DFT results

According to r2SCAN-L, Ta3Mo2 (space group R-3m) has a DOS within ~0.4 eV of EF of 0.774 states/eV per atom.
At the evGW0@PBEsol level, CsLiI2 (space group P4/nmm) shows a calculated energy gap of 5.3 eV.
According to HSE12, Ta6Mo2W3Co (space group Immm) has an atomic volume of 16 Å3/atom.
At the r2SCAN+rVV10 level, a neutral As-site vacancy (site 4 of 4) in As8Te3 (space group C2/m) (33-atom cell, Te-rich) (remark: doubtful: it includes the strain energy of another functional's geometry) shows an E_form of 1.6 eV.
At the PBEsol level, Ta3MoW2Al2 (space group I4mm) shows a DOS within ~0.4 eV of EF of 0.759 states/eV per atom, a polycrystalline shear modulus in the Voigt-Reuss-Hill approximation of 78.01 GPa, a VRH Young's modulus of 208.4 GPa, a maximum zone-centre phonon frequency ω_max of the modelled cell of 320.6 cm^-1, a ΔE_mix vs. P4/mmm Ta2WAl and P4/mmm Mo2WAl of 19.30 meV atom⁻¹ and a Hill-averaged Poisson ratio of 0.336.
At the optB88-vdW level, the (001) surface of WIrCo2 (space group Cmcm) (8.3 Å film) shows a total magnetic moment per atom of 0.3 Bohr magnetons per atom.
According to r²SCAN, Ru8PbB9 (space group R3m) (far pair) (remark: doubtful: the cell, or its vacuum, may be too small for this result) has a pair binding energy (negative = bound) of -0.464 eV.
At the PBEsol level, F substituting for O in EuMoO4 (space group C2/c) (1 in 16) shows a calculated E_LUMO − E_HOMO of 0.000 eV.
According to PBEsol, Mg6CrWN8 (space group Cm) has a hole effective mass mh* harmonically averaged over directions of 1.156 m0 and a ΔE_mix vs. C2/m Mg3CrN4 and C2/m Mg3WN4 of 11.71 meV atom⁻¹.
At the HISS level, Hf2PdCu (110) (space group P4/mmm) (9.2 Å film) shows a DOS within ~0.2 eV of EF of 0.698 states/eV per atom.
According to SOGGA, Cd incorporated on the Al sublattice (5-fold site) in Ba2MgAl3Ge4 (space group C222) (1 in 9) has a DOS within ~0.4 eV of EF of 0.303 states/eV per atom.
At the PBEsol level, Ca3LaInSnGe4 (space group Pm) shows a formation energy from the elements of -0.7 eV atom⁻¹.
According to r2SCAN+D3(BJ)-ATM, the (100) surface of Mg5Zn4 (space group I4/mmm) (13.1 Å film) has a surface energy σ of 0.9 J/m2.
At the vdW-DF3-opt2 level, HfSn2GeO8 (space group Cmmm) shows a calculated minimum direct energy gap of 1.837 eV.
According to MACE-MPA-0 (machine-learned potential), LaYAgZn (space group F-43m) has an atomic volume of 26 Å3/atom.
According to HISS, a sheet of ZrI2 has an E_vac − E_CBM of 3.7 eV.
At the HSE06 level, a neutral Y-on-Mg antisite in MgYSn2 (space group I-42m) (32-atom cell, from the pure elements) (remark: doubtful: it includes the strain energy of another functional's geometry) shows an E_form of -0.8 eV.
At the PBEsol+SOC level, a (001) film of Ti2Co (about 10 Å thick ({100} on the underlying cubic axes), with Zr for the outermost Ti) shows a WF of 4.0 eV.
According to PBEsol, UCoGe (010) (space group Pnma) (4.3 Å film) has a WF of 4.3 eV.
At the r2SCAN+D3(BJ) level, a two-dimensional structure of GaAlSe3 (space group C2/m) (1 layer) shows an E_vac − E_VBM of 6.5 eV.
At the HSE06 level, neutral Nb on the Ta site in K4Ta3NbO12 (space group Im-3m) (40-atom cell, from the pure elements) (remark: doubtful: it includes the strain energy of another functional's geometry) shows an E_form of 0.6 eV.
At the PBEsol level, a neutral Sn-site vacancy (site 2 of 2) in Pb5Sn3Te8 (space group Cmmm) (32-atom cell, from the pure elements) shows an E_form of 1.5 eV.
According to PBEsol, neutral Zr on the Ti site (site 3 of 3) in Zr2Ti3NbN6 (space group Pm) (24-atom cell, from the pure elements) has an E_form of 0.2 eV.
According to r²SCAN, YCuS2 (11-20) (space group P3m1) (5.8 Å film) has an E_vac − E_CBM of 3.1 eV.